Formula	Symmetry	Method	Mean imaginary dielectric constant ε₂ due to interband transitions at wavelengths of 800 to 2500 nm
hexagonal Cr4GeSiC2	P-6m2	r2SCAN	37
CaZrPd6	P4/mmm	r2SCAN	11